formula & space group & case & theory & result \\
\hline
3R-NbSe2 & R3m, rhombohedral & - & DFT-PBEsol & near-Fermi-level density of states (DOS, window half-width ≈ 0.2 eV) 0.843 states/eV per atom; average vF 2.724 10⁵ m/s \\
GeSi3H & - & sheet, with F for the outermost H & DFT-PBEsol & calculated band gap Eg 0.37 eV \\